{"formula": "one Y interstitial in phosphorus-doped silica glass with one P per eight Si", "case": "charge 0, mean over cells' lowest sites", "xc": "r²SCAN", "remark": "the glass is a bond-switching model", "atoms-in-molecules (AIM) charge on Y [e]": 2.27, "total spin magnetic moment [μB]": 1}
{"formula": "W", "sg": "Im-3m, #229", "case": "vacancy-mediated migration of yttrium, on W's site, paired with a vacancy of W", "xc": "r²SCAN", "q_Bader(Y) at the transition state [e]": 1.32, "m_Y at the TS [μB]": 0, "saddle-point relaxation volume [Å^3]": 2.9, "d_min(Y-W) at the TS [Å]": 2.79}